Computed values

Crystal; Symmetry; Case; Theory; Remark; Energy relative to the R3m phase [meV/atom]
wurtzite carborundum; -; wurtzite-type initial configuration; Tersoff (force field); -; 0.00
zinc germanium dinitride; P21/c; -; GGA-PBEsol; doubtful: it includes the strain energy of another functional's geometry; -107.5
MgZnO2; R-3m; -; PBE+D3(BJ); -; -52.83
MgCdTe2; P-4m2; -; WC; doubtful: it includes the strain energy of another functional's geometry; 1.35
wurtzite zinc monosulfide; -; wurtzite-type initial configuration; PBEsol+U; doubtful: it includes the strain energy of another functional's geometry; 1.44
CdZnS2; P3m1; -; PET-OMAD-S (machine-learned potential); -; 1.19
SiSn; F-43m; -; GGA-PBE; -; -59.69